First-principles data

## interstitial C defect in the near-interface region of a SiO2/4H-SiC(11-20) stack, 0.9 Å from interface 1 in the amorphous SiO2 layer, with 1 C and 2 Si nearest neighbors at charge +2 versus 1 C and 2 Si at charge -2
TASK results
remark: one site in one model; includes a wider rearrangement of the stack; the defect moves or rebonds away from this site; not converged with the cell's size; the same calculation in HSE06 missed its lab check
effective correlation energy U (negative for negative-U behavior), charge state -1: 0.57 eV

## wurtzite-type AlN with calcium substituted on 25% and silicon on 25% of the cation sites, cell relaxed to zero stress, single Al24Ca12Si12N48 SQS, all units switched together via the layered hexagonal phase
DFT-LDA results
remark: not checked against measurements
ΔEsw (switching barrier): 270.5 meV per formula unit
energy of the switched state relative to the initial state, with the dopant sites unchanged: 6.4 meV per formula unit
half the switched polarization along c: 121.4 μC cm⁻²

## clean Ru(0001), reaction Ru(EtCp)2 → C14H17Ru* + H* (by C-H scission; Ru(EtCp)2 = bis(ethylcyclopentadienyl)ruthenium) at a full inhibitor layer of methanesulfonic acid (bound by MeSO3H → CH3SO3* + ½ H2; 5.7 per nm²), 1.57 nm² of surface per supercell
r2SCAN+rVV10 results
remark: not checked against measurements; includes a rearrangement of the surface; the inhibitors move aside, over an unknown barrier
reaction energy to the adsorbed products, relative to the separated reactants: 0.89 eV

## bare Cu(111), reaction Ru(EtCp)2 → C14H17Ru* + H* (by C-H scission; Ru(EtCp)2 = bis(ethylcyclopentadienyl)ruthenium) at a full inhibitor layer of methanesulfonic acid (bound by MeSO3H → CH3SO3* + ½ H2; 5.4 per nm²), less one molecule per cell,, 1.48 nm² cell, gas at 10 Pa
transition-state theory on optB88-vdW//r2SCAN+rVV10 results
remark: not checked against measurements; assumes that the H is carried off; the inhibitors move aside, over an unknown barrier; the reference layer relaxed to a lower form; with estimated vibrations
log10(r_net / s⁻¹) per site at 150 °C, competing reactions neglected: -9.9
log10(r_net / s⁻¹) per site at 250 °C, competing reactions neglected: -8.1
log10(r_net / s⁻¹) per site at 350 °C, competing reactions neglected: -6.9

## amorphous ZrO2 layer contacted on both sides by Pt(111), Pt atom (bonded to 9 Pt at 2.75 to 2.85 Å and 1 Zr at 2.77 Å; in the electrode's outer plane) in a stack
r²SCAN results
remark: one small model of the interface
Bader atomic charge QB(Pt) in the electronic ground state: -0.32 e

## rhombohedral BaTiO3, Ba-site As (As_Ba)
DD-RSH-CAM results
(+/3+) charge transition level above the VBM: 1.20 eV
(+/3+) charge transition level below the CBM: 4.10 eV

## CH adsorbed on Ir(111) precovered with 7.8 O per nm², 1.03 nm² cell
rev-vdW-DF2 results
remark: this method missed its lab check on clean surfaces
formation energy referenced to gas-phase CH4 and H2: 1.41 eV
change in adsorption energy relative to the clean surface (positive = weaker binding): 1.00 eV

## silicon vacancy close to the Si(001)/Si4O5N2 interface, depth 8.9 Å in Si (interface 2), site coordinated by 4 Si
HSE results
remark: one site in one model; the defect moves or rebonds away from this site
spin-only total magnetic moment of the supercell, charge state -2: 0.00 Bohr magnetons
nearest Si–Si spacing across the vacancy for q = -2: 2.46 Å

## gaseous PtO(CH3)2(cod), cod: 1,5-cyclooctadiene
ωB97X-D3(BJ) results
remark: a species has a lower, rearranged form
dipole moment: 6.02 D

## gaseous MoOBr4, name: tetrabromooxomolybdenum
ωB97X-D3(BJ) results
Mo–O distance: 1.627 Å
Mo(center)–Br(ligand) distance: 2.422 Å
smallest Br–Mo–Br bond angle: 86 °
max. bond angle Br-Mo-Br: 152 °
bond angle ∠(Br–Mo–O): 104 °

## S-doped Ta(110) (one substitutional dopant, site 2.2 Å below the surface)
rev-vdW-DF2 results
remark: this method missed its lab check on pure metals
formation energy of substitutional S on the Ta site relative to H2S(g) − H2(g) and Ta(s): -0.05 eV
solute segregation energy (zero at the corresponding site 4.6 Å deep, negative where this site is more stable): -0.05 eV

## Si–Cl bond scission by OH⁻(aq) in the SiH(SiH3)2–Cl cluster representing a halogen-etched Si surface, 3 more waters included explicitly, 1 mol dm⁻³ etchant, proceeds directly with no adduct
r2SCAN-D4/SMD//B3LYP-D4 results
remark: this method missed its lab check; the change with temperature is unreliable; rough, as its top isn't a saddle
log10 of the Eyring rate constant per bond (s⁻¹) at 80 °C and 1 M etchant: 6.1